Relaxed structures from a DFT study of interstitial Li at the Si core of the basal 90° Shockley partial in SiC (P63mc)

They can include metastable forms and reference structures, such as a clean host or a free molecule. Learned potentials proposed many of the starting structures, and made any amorphous part.

The defect in the dipole's cell (C448LiSi448, net moment 1 μB), relaxed in r2SCAN:
897
Lattice="19.5304 -20.1947 -1.4829 17.7455 20.1947 1.5496 0 0 12.3107" pbc="T T T"
C 7.012 -2.98 -0.084
Si 5.334 -2.254 -0.102
C 19.109 -17.97 -0.026
Si 20.905 -17.346 -0.03
C 20.987 -15.451 -0.007
C 15.693 -15.425 -0.006
Si 17.465 -14.803 -0.003
Si 22.779 -14.827 -0.002
C 17.501 -12.908 0.016
C 22.816 -12.921 0.023
Si 15.737 -12.278 0.018
Si 21.043 -12.288 0.022
Si 26.39 -12.314 0.045
C 10.429 -10.417 0.026
C 15.736 -10.397 0.035
C 21.052 -10.392 0.04
Si 13.962 -9.78 0.035
Si 19.271 -9.762 0.041
Si 24.62 -9.749 0.048
C 8.647 -7.952 0.006
Si 10.419 -7.358 0.038
C 31.816 -5.317 0.033
Si 6.935 -4.853 -0.032
Si 28.183 -4.569 0.041
C 33.744 -2.812 0.003
C 28.173 -2.594 0.015
Si 31.977 -2.146 -0.005
C 26.4 -10.395 0.051
C 13.939 -7.901 0.052
C 19.248 -7.865 0.059
C 24.616 -7.831 0.061
C 29.974 -7.823 0.053
Si 15.693 -7.26 0.06
Si 21.02 -7.233 0.063
Si 26.401 -7.177 0.063
C 10.41 -5.509 0.062
C 15.64 -5.376 0.083
C 20.964 -5.341 0.081
C 26.384 -5.256 0.075
Si 12.136 -4.82 0.084
Si 17.386 -4.729 0.086
Si 22.733 -4.695 0.087
C 12.081 -2.934 0.13
C 17.269 -2.837 0.108
C 22.614 -2.801 0.106
Si 15.474 -2.219 0.12
Si 20.784 -2.188 0.106
Si 26.222 -2.067 0.122
C 15.249 -0.334 0.146
C 20.561 -0.305 0.12
Si 18.758 0.322 0.117
Si 10.318 -2.408 0.155
C 25.817 -0.222 0.237
Si 13.422 0.279 0.195
Si 24.037 0.368 0.168
C 9.896 -0.574 0.451
C 8.309 -0.558 1.101
C 4.44 -2.876 1.449
Si 7.89 -2.392 1.442
C 2.936 -0.318 1.416
C 29.635 -0.188 1.375
Si 4.762 0.293 1.367
C 4.941 2.184 1.431
Si 6.779 2.768 1.439
Si 18.249 -17.334 1.515
C 23.66 -15.471 1.533
C 18.332 -15.441 1.533
Si 14.835 -14.778 1.536
Si 20.113 -14.813 1.535
Si 7.766 -7.351 1.538
C 7.779 -5.495 1.521
C 31.004 -2.757 1.543
Si 2.716 -2.214 1.454
Si 34.676 -2.184 1.536
Si 29.214 -2.038 1.522
C 34.89 -0.291 1.508
Si 36.69 0.333 1.511
Si 31.419 0.386 1.464
C 31.592 2.276 1.516
Si 33.364 2.881 1.525
Si 28.169 3.015 1.537
C 6.822 4.677 1.494
C 28.18 4.867 1.55
Si 29.95 5.448 1.549
Si 10.431 10.44 1.544
C 15.801 12.309 1.532
C 21.1 12.283 1.534
Si 17.586 12.932 1.529
Si 22.872 12.886 1.535
Si 12.244 12.976 1.531
C 17.647 14.824 1.509
C 22.909 14.763 1.512
Si 14.103 15.486 1.509
Si 19.437 15.452 1.503
C 19.559 17.349 1.473
Si 17.816 17.996 1.476
C 14.858 -12.895 1.554
C 20.153 -12.913 1.557
C 25.49 -12.944 1.577
Si 13.092 -12.274 1.556
Si 18.384 -12.284 1.558
Si 23.713 -12.296 1.567
C 13.088 -10.407 1.57
C 18.388 -10.395 1.576
C 23.726 -10.389 1.582
Si 11.313 -9.808 1.567
Si 16.612 -9.766 1.577
Si 21.942 -9.756 1.582
Si 27.293 -9.746 1.593
C 11.3 -7.946 1.577
C 16.586 -7.876 1.596
C 21.927 -7.852 1.598
C 27.297 -7.818 1.598
Si 13.051 -7.299 1.593
Si 18.349 -7.245 1.6
Si 23.706 -7.211 1.602
Si 29.081 -7.167 1.591
C 13.016 -5.425 1.618
C 18.29 -5.356 1.62
C 23.663 -5.311 1.618
C 29.094 -5.232 1.581
Si 9.541 -4.918 1.602
Si 14.748 -4.753 1.626
Si 20.048 -4.716 1.623
Si 30.928 -4.656 1.569
Si 25.444 -4.645 1.621
C 19.927 -2.823 1.642
C 25.344 -2.748 1.649
Si 18.117 -2.202 1.646
Si 23.48 -2.154 1.649
C 10.509 2.086 1.647
C 15.934 2.202 1.645
C 21.244 2.229 1.632
C 26.431 2.386 1.624
Si 12.302 2.77 1.645
Si 17.696 2.838 1.632
Si 22.984 2.877 1.63
C 12.236 4.673 1.602
C 17.612 4.726 1.606
C 22.919 4.761 1.602
Si 8.628 5.288 1.561
Si 14.019 5.332 1.6
Si 19.377 5.366 1.601
Si 24.665 5.429 1.591
C 8.637 7.221 1.554
C 13.992 7.24 1.577
C 19.338 7.258 1.58
C 24.642 7.3 1.576
C 29.955 7.319 1.564
Si 12.204 7.866 1.569
Si 17.558 7.88 1.576
Si 22.869 7.894 1.576
Si 28.18 7.919 1.567
C 12.207 9.779 1.551
C 17.551 9.771 1.556
C 22.856 9.766 1.561
Si 15.777 10.408 1.551
Si 21.089 10.396 1.555
Si 26.397 10.379 1.566
C 9.557 -3.087 1.666
C 14.646 -2.86 1.657
Si 12.863 -2.26 1.679
C 17.909 -0.317 1.658
C 23.195 -0.281 1.685
Si 16.098 0.309 1.675
Si 21.404 0.338 1.66
C 12.573 -0.377 1.761
Si 26.626 0.532 1.822
Si 10.702 0.186 1.891
Si 7.492 0.207 2.748
C 5.622 -0.36 2.877
Si 28.818 0.543 2.891
Si 20.905 -17.346 3.047
Si 6.935 -4.853 3.045
C 7.012 -2.98 2.994
Si 5.334 -2.254 2.975
C 32.249 -0.262 3.013
Si 2.078 0.321 2.964
Si 34.043 0.349 3.042
C 7.686 2.106 2.968
C 2.246 2.213 2.986
Si 4.059 2.826 2.979
Si 5.932 5.333 3.034
C 20.291 14.807 3.046
Si 22.071 15.422 3.042
Si 16.782 15.465 3.044
C 16.901 17.362 3.021
C 19.109 -17.97 3.051
C 20.987 -15.451 3.07
C 15.693 -15.424 3.072
Si 17.466 -14.803 3.075
Si 22.778 -14.827 3.075
C 17.501 -12.908 3.094
C 22.816 -12.921 3.1
Si 15.737 -12.277 3.096
Si 21.042 -12.288 3.099
Si 26.39 -12.314 3.123
C 10.429 -10.416 3.103
C 15.736 -10.397 3.112
C 21.052 -10.392 3.117
C 26.4 -10.395 3.128
Si 13.962 -9.78 3.112
Si 19.271 -9.762 3.118
Si 24.62 -9.749 3.125
C 8.647 -7.952 3.083
C 13.939 -7.901 3.129
C 19.248 -7.865 3.136
C 24.616 -7.831 3.138
C 29.974 -7.823 3.13
Si 10.419 -7.358 3.116
Si 15.693 -7.26 3.137
Si 21.019 -7.233 3.14
Si 26.4 -7.177 3.139
C 10.41 -5.509 3.139
C 31.816 -5.316 3.11
Si 28.181 -4.567 3.118
C 33.742 -2.812 3.08
C 28.17 -2.593 3.093
Si 31.975 -2.146 3.07
C 34.212 2.239 3.061
C 29.011 2.397 3.059
Si 9.544 2.693 3.138
Si 30.769 2.94 3.061
C 9.528 4.627 3.118
C 14.934 4.71 3.145
C 20.273 4.738 3.143
C 25.545 4.83 3.131
C 30.815 4.816 3.083
Si 11.32 5.298 3.131
Si 16.708 5.354 3.14
Si 22.029 5.383 3.137
Si 27.303 5.463 3.097
C 11.311 7.221 3.11
C 16.671 7.252 3.118
C 21.995 7.268 3.118
C 27.295 7.325 3.104
Si 9.532 7.867 3.094
Si 14.884 7.873 3.113
Si 20.219 7.884 3.115
Si 25.52 7.911 3.112
C 9.538 9.79 3.083
C 14.883 9.772 3.093
C 20.207 9.767 3.097
C 25.511 9.772 3.106
Si 13.106 10.418 3.087
Si 18.438 10.404 3.092
Si 23.738 10.385 3.098
C 13.128 12.329 3.072
C 18.458 12.299 3.071
C 23.739 12.258 3.079
Si 14.922 12.945 3.068
Si 20.235 12.918 3.069
C 14.979 14.84 3.05
C 15.64 -5.376 3.16
C 20.964 -5.341 3.158
C 26.384 -5.256 3.15
Si 12.136 -4.82 3.161
Si 17.386 -4.729 3.163
Si 22.733 -4.695 3.16
C 12.081 -2.934 3.208
C 17.269 -2.836 3.183
C 22.613 -2.801 3.184
Si 10.318 -2.408 3.233
Si 15.474 -2.219 3.196
Si 20.783 -2.188 3.181
Si 26.218 -2.065 3.182
C 15.249 -0.334 3.224
C 20.558 -0.305 3.195
Si 18.757 0.322 3.193
Si 24.028 0.367 3.227
C 13.243 2.171 3.196
C 18.6 2.215 3.174
C 23.862 2.259 3.172
Si 15.016 2.819 3.179
Si 20.351 2.852 3.167
Si 25.571 2.966 3.159
C 25.8 -0.224 3.311
Si 13.422 0.279 3.272
C 9.896 -0.574 3.529
C 8.309 -0.558 4.178
Si 4.762 0.293 4.445
C 4.44 -2.876 4.527
Si 7.89 -2.392 4.519
Si 2.716 -2.214 4.531
C 2.936 -0.318 4.494
C 29.642 -0.188 4.46
Si 31.422 0.385 4.544
C 4.941 2.184 4.509
Si 6.779 2.768 4.516
C 18.014 19.891 4.53
Si 18.25 -17.333 4.592
C 23.66 -15.471 4.61
C 18.333 -15.441 4.61
Si 14.837 -14.777 4.614
Si 20.113 -14.813 4.613
C 14.859 -12.893 4.632
C 20.153 -12.913 4.634
Si 13.093 -12.272 4.633
Si 18.384 -12.284 4.636
Si 23.714 -12.295 4.645
C 13.088 -10.405 4.647
Si 11.313 -9.808 4.645
Si 7.766 -7.351 4.616
C 7.779 -5.495 4.599
Si 30.929 -4.657 4.646
C 31.006 -2.759 4.62
Si 34.676 -2.184 4.612
Si 29.22 -2.036 4.595
C 34.89 -0.291 4.583
Si 36.691 0.333 4.588
C 31.594 2.276 4.594
Si 33.365 2.881 4.602
Si 28.171 3.018 4.614
C 6.822 4.677 4.572
C 28.181 4.869 4.628
Si 8.628 5.288 4.638
Si 29.951 5.449 4.626
C 8.637 7.221 4.632
C 29.955 7.32 4.642
Si 12.204 7.866 4.646
Si 28.181 7.92 4.644
C 12.207 9.779 4.628
C 17.551 9.77 4.634
C 22.856 9.766 4.639
Si 10.431 10.44 4.621
Si 15.777 10.408 4.629
Si 21.089 10.396 4.633
Si 26.397 10.379 4.643
C 15.801 12.309 4.61
C 21.1 12.283 4.612
Si 17.586 12.932 4.607
Si 22.872 12.886 4.613
Si 12.244 12.977 4.608
C 17.647 14.824 4.586
C 22.909 14.763 4.59
Si 14.103 15.486 4.586
Si 19.437 15.452 4.58
C 19.559 17.349 4.55
Si 17.816 17.995 4.554
C 25.49 -12.944 4.654
C 18.388 -10.395 4.653
C 23.726 -10.389 4.66
Si 16.612 -9.766 4.655
Si 21.941 -9.757 4.659
Si 27.292 -9.746 4.67
C 11.3 -7.946 4.655
C 16.585 -7.876 4.673
C 21.926 -7.853 4.676
C 27.297 -7.817 4.676
Si 13.052 -7.299 4.67
Si 18.348 -7.246 4.678
Si 23.705 -7.214 4.678
Si 29.082 -7.168 4.667
C 13.016 -5.425 4.696
C 18.289 -5.358 4.698
C 23.662 -5.315 4.693
C 29.095 -5.233 4.657
Si 9.541 -4.918 4.679
Si 14.748 -4.753 4.704
Si 20.045 -4.718 4.699
Si 25.444 -4.65 4.694
C 9.557 -3.087 4.743
C 14.647 -2.86 4.734
C 19.919 -2.825 4.715
C 25.344 -2.751 4.719
Si 18.113 -2.202 4.722
Si 23.478 -2.157 4.721
C 17.911 -0.317 4.737
Si 21.397 0.338 4.732
C 10.509 2.085 4.725
C 15.934 2.202 4.723
C 21.243 2.229 4.71
C 26.431 2.391 4.699
Si 12.302 2.77 4.723
Si 17.696 2.838 4.71
Si 22.981 2.883 4.7
C 12.236 4.673 4.68
C 17.613 4.726 4.683
C 22.919 4.764 4.679
Si 14.019 5.332 4.678
Si 19.378 5.365 4.678
Si 24.665 5.431 4.667
C 13.992 7.24 4.655
C 19.339 7.257 4.657
C 24.642 7.301 4.654
Si 17.558 7.88 4.654
Si 22.869 7.894 4.654
Si 12.864 -2.26 4.756
C 12.574 -0.377 4.838
C 23.187 -0.282 4.752
Si 16.098 0.309 4.753
Si 26.643 0.537 4.863
Si 10.702 0.186 4.968
Si 7.492 0.207 5.826
C 5.622 -0.36 5.955
Si 2.078 0.321 6.042
Si 28.825 0.546 5.975
C 7.686 2.106 6.046
C 19.11 -17.97 6.128
Si 20.906 -17.346 6.125
C 20.987 -15.451 6.148
C 15.695 -15.423 6.149
Si 6.935 -4.853 6.123
C 7.012 -2.98 6.072
Si 5.334 -2.254 6.053
Si 31.977 -2.146 6.147
C 32.257 -0.263 6.089
Si 34.048 0.349 6.119
C 2.246 2.213 6.064
C 34.214 2.24 6.138
C 29.015 2.402 6.137
Si 4.058 2.826 6.056
Si 30.773 2.942 6.138
Si 5.932 5.333 6.112
C 13.128 12.329 6.149
C 18.458 12.299 6.149
Si 14.922 12.945 6.146
Si 20.235 12.918 6.147
C 14.979 14.84 6.127
C 20.291 14.807 6.124
Si 22.071 15.422 6.12
Si 16.782 15.465 6.122
C 16.901 17.362 6.098
Si 17.466 -14.802 6.152
Si 22.779 -14.827 6.153
C 17.501 -12.908 6.171
C 22.816 -12.921 6.178
Si 15.738 -12.277 6.173
Si 21.042 -12.288 6.177
Si 26.39 -12.314 6.2
C 10.429 -10.416 6.181
C 15.736 -10.397 6.19
C 21.052 -10.392 6.195
C 26.4 -10.395 6.206
Si 13.962 -9.78 6.19
Si 19.27 -9.764 6.196
Si 24.62 -9.749 6.203
C 8.647 -7.952 6.161
C 13.939 -7.901 6.207
C 19.246 -7.867 6.214
C 24.615 -7.83 6.216
C 29.974 -7.823 6.207
Si 10.419 -7.358 6.193
Si 15.693 -7.261 6.215
Si 21.016 -7.238 6.217
Si 26.4 -7.178 6.217
C 10.411 -5.508 6.217
C 15.64 -5.376 6.238
C 20.958 -5.348 6.235
C 26.383 -5.253 6.228
C 31.816 -5.317 6.187
Si 12.136 -4.82 6.239
Si 17.386 -4.73 6.241
Si 22.725 -4.713 6.231
Si 28.186 -4.575 6.195
C 22.586 -2.82 6.241
C 33.743 -2.812 6.157
C 28.18 -2.598 6.168
Si 26.256 -2.091 6.224
C 23.861 2.271 6.247
Si 9.544 2.693 6.216
Si 20.352 2.851 6.245
Si 25.576 2.973 6.233
C 9.528 4.627 6.195
C 14.934 4.71 6.223
C 20.274 4.736 6.222
C 25.546 4.834 6.208
C 30.817 4.818 6.161
Si 11.32 5.298 6.209
Si 16.708 5.354 6.218
Si 22.029 5.383 6.215
Si 27.304 5.468 6.174
C 11.311 7.221 6.187
C 16.671 7.252 6.195
C 21.995 7.268 6.196
C 27.295 7.328 6.182
Si 9.531 7.867 6.172
Si 14.885 7.873 6.19
Si 20.219 7.884 6.193
Si 25.52 7.912 6.19
C 9.538 9.79 6.16
C 14.883 9.772 6.171
C 20.207 9.767 6.175
C 25.511 9.773 6.183
Si 13.106 10.418 6.165
Si 18.438 10.403 6.169
Si 23.738 10.385 6.175
C 23.739 12.259 6.157
C 12.081 -2.934 6.286
C 17.27 -2.837 6.262
Si 10.318 -2.408 6.311
Si 15.474 -2.219 6.275
Si 20.764 -2.191 6.253
C 15.249 -0.334 6.302
C 20.564 -0.307 6.275
Si 18.758 0.323 6.273
Si 24.012 0.399 6.263
C 13.243 2.171 6.274
C 18.601 2.214 6.252
Si 15.016 2.819 6.257
C 25.826 -0.205 6.361
Si 13.422 0.279 6.35
C 9.896 -0.574 6.607
C 8.309 -0.558 7.256
C 29.662 -0.192 7.535
Si 4.761 0.293 7.522
C 4.439 -2.876 7.604
Si 7.89 -2.392 7.597
Si 2.716 -2.214 7.609
C 2.935 -0.318 7.571
Si 31.434 0.385 7.62
C 4.941 2.184 7.587
Si 6.779 2.768 7.594
C 6.822 4.677 7.65
C 19.559 17.349 7.628
Si 17.816 17.995 7.631
C 18.014 19.891 7.608
Si 18.251 -17.333 7.67
C 23.66 -15.471 7.688
C 18.333 -15.441 7.688
Si 14.838 -14.775 7.692
Si 20.113 -14.813 7.691
C 14.86 -12.893 7.71
C 20.153 -12.913 7.712
C 25.49 -12.944 7.732
Si 13.093 -12.272 7.712
Si 18.384 -12.285 7.714
Si 23.714 -12.296 7.722
C 13.088 -10.405 7.726
C 18.388 -10.396 7.731
C 23.726 -10.389 7.737
Si 11.313 -9.807 7.723
Si 16.612 -9.767 7.733
Si 21.942 -9.757 7.737
Si 27.292 -9.746 7.748
C 11.3 -7.946 7.733
Si 7.766 -7.351 7.694
Si 13.052 -7.299 7.748
Si 29.082 -7.17 7.745
C 7.779 -5.495 7.677
C 29.096 -5.235 7.735
Si 30.932 -4.658 7.724
C 31.008 -2.761 7.698
Si 34.677 -2.184 7.69
Si 29.226 -2.037 7.677
C 34.892 -0.291 7.662
Si 36.691 0.333 7.666
C 31.597 2.277 7.671
Si 33.368 2.882 7.68
Si 28.182 3.035 7.69
C 28.185 4.88 7.706
Si 8.627 5.288 7.716
Si 24.666 5.431 7.747
Si 29.955 5.455 7.704
C 8.637 7.221 7.71
C 13.992 7.24 7.732
C 19.339 7.257 7.735
C 24.643 7.301 7.732
C 29.957 7.323 7.72
Si 12.204 7.866 7.724
Si 17.558 7.88 7.731
Si 22.869 7.894 7.732
Si 28.181 7.921 7.722
C 12.207 9.779 7.706
C 17.551 9.77 7.712
C 22.856 9.766 7.717
Si 10.431 10.44 7.699
Si 15.777 10.408 7.706
Si 21.089 10.397 7.71
Si 26.397 10.379 7.721
C 15.801 12.309 7.687
C 21.1 12.283 7.69
Si 17.586 12.931 7.684
Si 22.872 12.886 7.691
Si 12.244 12.976 7.686
C 17.647 14.824 7.664
C 22.909 14.763 7.667
Si 14.104 15.486 7.663
Si 19.437 15.452 7.658
C 16.585 -7.877 7.751
C 21.926 -7.852 7.754
C 27.297 -7.817 7.753
Si 18.347 -7.247 7.756
Si 23.705 -7.213 7.757
C 13.016 -5.425 7.774
C 18.289 -5.358 7.776
C 23.66 -5.308 7.774
Si 9.541 -4.918 7.757
Si 14.748 -4.753 7.782
Si 20.045 -4.72 7.779
Si 25.446 -4.653 7.775
C 9.557 -3.087 7.821
C 14.647 -2.86 7.812
C 19.923 -2.825 7.798
C 25.35 -2.754 7.806
Si 12.864 -2.261 7.834
Si 18.113 -2.203 7.802
Si 23.372 -2.236 7.801
C 17.911 -0.318 7.814
C 23.213 -0.296 7.841
Si 16.099 0.309 7.831
Si 21.406 0.335 7.815
C 10.509 2.085 7.803
C 15.934 2.202 7.8
C 21.248 2.225 7.788
C 26.439 2.418 7.777
Si 12.302 2.77 7.8
Si 17.697 2.838 7.788
Si 22.982 2.883 7.784
C 12.236 4.673 7.757
C 17.613 4.726 7.761
C 22.92 4.762 7.758
Si 14.019 5.332 7.756
Si 19.378 5.365 7.756
Li 25.065 -0.879 7.883
C 12.574 -0.377 7.916
Si 10.702 0.186 8.046
Si 26.734 0.599 7.955
Si 7.492 0.207 8.903
C 5.622 -0.36 9.033
Si 28.865 0.554 9.044
C 7.012 -2.98 9.149
Si 5.334 -2.254 9.131
Si 2.078 0.321 9.12
C 7.686 2.106 9.123
C 2.246 2.213 9.142
Si 4.059 2.826 9.134
C 19.11 -17.97 9.207
Si 20.906 -17.346 9.203
C 20.987 -15.451 9.226
C 15.694 -15.424 9.227
Si 17.466 -14.802 9.231
Si 22.779 -14.827 9.231
C 17.501 -12.908 9.249
C 8.647 -7.952 9.239
Si 6.935 -4.853 9.201
C 33.744 -2.813 9.235
Si 31.978 -2.146 9.227
C 32.259 -0.262 9.17
Si 34.049 0.349 9.199
C 34.214 2.24 9.217
C 29.022 2.408 9.214
Si 30.779 2.947 9.216
C 30.819 4.821 9.238
Si 5.932 5.333 9.19
Si 9.531 7.867 9.249
C 9.538 9.79 9.238
C 14.883 9.772 9.248
Si 13.106 10.418 9.243
Si 18.438 10.403 9.247
C 13.128 12.329 9.227
C 18.458 12.299 9.227
C 23.739 12.259 9.235
Si 14.922 12.945 9.223
Si 20.235 12.918 9.224
C 14.979 14.84 9.205
C 20.291 14.807 9.202
Si 22.071 15.422 9.197
Si 16.782 15.465 9.199
C 16.902 17.362 9.176
C 22.816 -12.921 9.256
Si 15.738 -12.277 9.252
Si 21.042 -12.288 9.255
Si 26.39 -12.314 9.278
C 10.429 -10.416 9.259
C 15.736 -10.397 9.268
C 21.052 -10.392 9.273
C 26.4 -10.395 9.284
Si 13.962 -9.78 9.269
Si 19.27 -9.764 9.274
Si 24.62 -9.749 9.28
C 13.939 -7.901 9.285
C 19.246 -7.867 9.292
C 24.615 -7.83 9.293
C 29.974 -7.823 9.286
Si 10.419 -7.358 9.271
Si 15.693 -7.261 9.293
Si 21.016 -7.238 9.296
Si 26.4 -7.178 9.295
C 10.411 -5.508 9.295
C 15.64 -5.377 9.316
C 20.958 -5.348 9.315
C 26.384 -5.253 9.307
C 31.817 -5.317 9.266
Si 12.136 -4.82 9.317
Si 17.386 -4.73 9.319
Si 22.725 -4.713 9.327
Si 28.189 -4.579 9.275
C 17.27 -2.837 9.341
C 28.187 -2.603 9.253
Si 20.765 -2.191 9.347
Si 18.759 0.323 9.35
C 18.602 2.214 9.329
C 23.862 2.273 9.331
Si 9.544 2.693 9.294
Si 15.016 2.819 9.334
Si 20.353 2.851 9.324
Si 25.577 2.975 9.319
C 9.528 4.628 9.273
C 14.934 4.71 9.3
C 20.274 4.736 9.298
C 25.546 4.835 9.288
Si 11.32 5.298 9.287
Si 16.708 5.354 9.295
Si 22.029 5.383 9.294
Si 27.304 5.468 9.253
C 11.311 7.221 9.265
C 16.671 7.252 9.273
C 21.995 7.268 9.274
C 27.295 7.329 9.26
Si 14.884 7.873 9.268
Si 20.219 7.884 9.271
Si 25.52 7.912 9.268
C 20.207 9.767 9.252
C 25.511 9.773 9.261
Si 23.738 10.385 9.253
C 12.081 -2.934 9.363
C 22.587 -2.82 9.36
Si 10.318 -2.408 9.388
Si 15.474 -2.219 9.353
Si 26.275 -2.108 9.393
C 15.249 -0.334 9.379
C 20.568 -0.307 9.353
Si 13.422 0.279 9.428
Si 24.017 0.407 9.438
C 13.243 2.171 9.351
C 25.845 -0.209 9.462
C 9.896 -0.574 9.684
C 8.309 -0.558 10.334
C 2.936 -0.318 10.649
C 29.653 -0.19 10.609
Si 4.762 0.293 10.6
Si 18.25 -17.333 10.748
C 4.439 -2.876 10.682
Si 7.89 -2.392 10.675
Si 2.716 -2.214 10.687
C 34.892 -0.291 10.741
Si 36.691 0.333 10.744
Si 31.432 0.387 10.698
C 4.941 2.184 10.664
C 31.596 2.277 10.75
Si 6.779 2.768 10.672
C 6.822 4.677 10.727
C 17.647 14.824 10.742
C 22.909 14.763 10.745
Si 14.104 15.486 10.741
Si 19.437 15.452 10.736
C 19.559 17.349 10.706
Si 17.816 17.996 10.709
C 18.014 19.891 10.686
C 23.66 -15.471 10.766
C 18.333 -15.441 10.766
Si 14.836 -14.778 10.769
Si 20.113 -14.813 10.768
C 14.858 -12.894 10.787
C 20.153 -12.913 10.79
C 25.49 -12.944 10.81
Si 13.092 -12.273 10.789
Si 18.384 -12.285 10.792
Si 23.714 -12.295 10.8
C 13.088 -10.406 10.804
C 18.388 -10.395 10.809
C 23.726 -10.389 10.815
Si 11.313 -9.808 10.801
Si 16.612 -9.767 10.811
Si 21.942 -9.757 10.816
Si 27.292 -9.746 10.826
C 11.3 -7.946 10.811
C 16.585 -7.877 10.829
C 21.926 -7.853 10.832
C 27.297 -7.817 10.831
Si 7.766 -7.351 10.771
Si 13.052 -7.299 10.826
Si 18.348 -7.246 10.834
Si 23.706 -7.215 10.837
Si 29.082 -7.169 10.824
C 7.779 -5.495 10.754
C 29.096 -5.235 10.815
Si 9.541 -4.918 10.835
Si 30.931 -4.658 10.803
C 31.009 -2.759 10.777
Si 34.677 -2.184 10.769
Si 29.227 -2.04 10.762
Si 33.368 2.882 10.758
Si 28.173 3.02 10.769
C 12.236 4.673 10.835
C 17.613 4.726 10.838
C 22.919 4.764 10.837
C 28.181 4.87 10.783
Si 8.627 5.288 10.793
Si 14.019 5.332 10.833
Si 19.378 5.365 10.834
Si 24.665 5.432 10.826
Si 29.952 5.45 10.781
C 8.637 7.221 10.787
C 13.992 7.24 10.81
C 19.339 7.257 10.812
C 24.642 7.301 10.81
C 29.955 7.321 10.797
Si 12.204 7.866 10.802
Si 17.558 7.88 10.809
Si 22.869 7.894 10.81
Si 28.181 7.921 10.8
C 12.207 9.779 10.784
C 17.551 9.771 10.789
C 22.856 9.766 10.794
Si 10.431 10.44 10.777
Si 15.777 10.408 10.784
Si 21.089 10.397 10.788
Si 26.397 10.379 10.799
C 15.801 12.309 10.765
C 21.1 12.283 10.767
Si 17.586 12.932 10.762
Si 22.872 12.886 10.768
Si 12.245 12.976 10.764
C 13.016 -5.425 10.851
C 18.289 -5.358 10.854
C 23.663 -5.315 10.854
Si 14.748 -4.753 10.86
Si 20.045 -4.718 10.859
Si 25.445 -4.652 10.859
C 9.556 -3.087 10.899
C 14.647 -2.86 10.89
C 19.919 -2.825 10.881
C 25.349 -2.751 10.892
Si 12.863 -2.26 10.912
Si 18.113 -2.203 10.882
Si 23.482 -2.157 10.886
C 17.911 -0.317 10.891
C 23.2 -0.281 10.931
Si 16.099 0.309 10.908
Si 21.402 0.339 10.899
C 10.509 2.086 10.88
C 15.934 2.202 10.877
C 21.245 2.23 10.867
C 26.434 2.388 10.855
Si 12.302 2.77 10.878
Si 17.697 2.838 10.865
Si 22.982 2.885 10.87
C 12.573 -0.377 10.994
Si 10.702 0.186 11.124
Si 26.645 0.538 11.059
Si 7.492 0.207 11.981
C 5.622 -0.36 12.11
Si 28.833 0.545 12.111
C 32.253 -0.262 12.248
Si 2.078 0.321 12.198
C 7.686 2.106 12.201
C 2.246 2.213 12.219
Si 4.059 2.826 12.212
Si 34.046 0.349 12.277
C 34.213 2.24 12.295
C 29.013 2.398 12.291
Si 30.772 2.942 12.294
C 30.816 4.817 12.316
Si 5.932 5.333 12.268
Si 27.303 5.464 12.331
C 11.311 7.221 12.342
C 27.295 7.326 12.337
Si 9.531 7.867 12.327
Si 14.884 7.873 12.346
Si 20.219 7.884 12.349
Si 25.52 7.912 12.346
C 9.538 9.79 12.316
C 14.883 9.772 12.326
C 20.207 9.767 12.33
C 25.511 9.772 12.339
Si 13.106 10.418 12.32
Si 18.438 10.404 12.325
Si 23.738 10.385 12.331
C 13.128 12.329 12.305
C 18.458 12.299 12.304
C 23.739 12.258 12.312
Si 14.922 12.945 12.301
Si 20.235 12.918 12.302
C 14.979 14.84 12.283
C 20.291 14.807 12.279
Si 22.071 15.422 12.275
Si 16.782 15.465 12.277
C 16.902 17.362 12.254
C 13.242 2.171 12.429
C 18.6 2.215 12.407
C 23.864 2.259 12.406
Si 9.544 2.693 12.371
Si 15.016 2.819 12.412
Si 20.351 2.852 12.402
Si 25.573 2.965 12.395
C 9.528 4.627 12.35
C 14.934 4.71 12.378
C 20.273 4.738 12.377
C 25.546 4.829 12.364
Si 11.32 5.298 12.364
Si 16.708 5.354 12.373
Si 22.029 5.384 12.373
C 16.671 7.252 12.351
C 21.995 7.268 12.352
C 18.014 19.891 13.764
